DFT results

Within TASK on r2SCAN geometries, ZnO (P63mc) with V on 6.25% of the Zn sites (2.6×10²¹ cm⁻³) (periodic array of neutral dopants, at the undoped r2SCAN lattice, no spin-orbit coupling) (remark: not checked against measurements; dopant states pin the Fermi level, so the carrier count is an estimate) is found to have a calculated mean energy of the majority-spin V d level in the gap (above the valence band edge) of 1.95 eV, a calculated bottom of the majority-spin V d level in the gap (above the valence band edge) of 1.89 eV, a calculated top of the majority-spin V d level in the gap (above the valence band edge) of 2.04 eV, a filling of the majority-spin V d level in the gap of 100 % and a share on V of the majority-spin V d level in the gap of 83 %.